Computed values

compound & space group & case & theory & remark & result \\
\hline
cubic GaAs & - & Ca at the Ga position, ground-state configuration in each charge state & hybrid DFT (HSE06) & - & one third of the trace of the isotropic elastic dipole tensor, Tr(P)/3, in the -1 charge state with the Fermi energy at the valence-band edge (positive if the defect expands the lattice) 9.7 eV \\
zinc-blende InP & F$\bar{4}$3m, #216 & Ar at an interstitial site, most stable configuration on the diffusion path & DFT-PBEsol & a rival form or path lies close; the same calculation in r2SCAN missed its lab check & elastic dipole P at charge 0, with P$_{ij}$ = P δ$_{ij}$ (positive for expansion of the host) 10.2 eV \\
zinc-blende CdTe & F-43m & interstitial F, in the lowest form on its migration path & DFT-PBEsol & not checked against measurements & one third of the trace of the isotropic elastic dipole tensor, Tr(P)/3, in the -1 charge state with the Fermi energy at the valence-band edge (positive if the defect expands the lattice) -0.8 eV \\
cubic CaF$_2$ & - & Ag at an interstitial site, most stable configuration on the diffusion path & DFT (r2SCAN) & depends on the cell's size; not checked against measurements & one third of the trace of the isotropic elastic dipole tensor, Tr(P)/3, in the +1 charge state with the Fermi energy at the valence-band edge (positive if the defect expands the lattice) 9.4 eV \\
zinc-blende Si$_{0.5}$Ge$_{0.5}$ & F$\bar{4}$3m, #216 & Nb at the Si position, ordered phase of the alloy, minimum-energy defect configuration at each q & hybrid DFT (HSE06) & not checked against measurements & one third of the trace of the isotropic elastic dipole tensor, Tr(P)/3, in the -1 charge state with the Fermi energy at the valence-band edge (positive if the defect expands the lattice) 6.2 eV \\
Ag & Fm-3m & Mg on Ag's site next to a vacancy of Ag, in the lowest form on its migration path & DFT-PBEsol & this method missed its lab check & isotropic elastic dipole (positive for lattice expansion) -3.3 eV \\
sphalerite (ZnS) & - & Mn at the Zn position, ground-state configuration in each charge state & hybrid DFT (HSE06) & not checked against measurements & elastic dipole P at charge 0, with P$_{ij}$ = P δ$_{ij}$ (positive for expansion of the host) 2.2 eV \\
cubic GaP & - & Hf at the Ga position, ground-state configuration in each charge state & hybrid DFT (HSE06) & not checked against measurements & one third of the trace of the isotropic elastic dipole tensor, Tr(P)/3, in the +1 charge state with the Fermi energy at the valence-band edge (positive if the defect expands the lattice) 7.1 eV \\
c-BAs & - & Mn at the B position, ground-state configuration in each charge state & DFT (r2SCAN) & not checked against measurements & one third of the trace of the isotropic elastic dipole tensor, Tr(P)/3, in the -1 charge state with the Fermi energy at the valence-band edge (positive if the defect expands the lattice) 15.1 eV \\
cubic ZrN & - & Co at the Zr position & RPBE & not checked against measurements & isotropic elastic dipole (positive for lattice expansion) -4.9 eV \\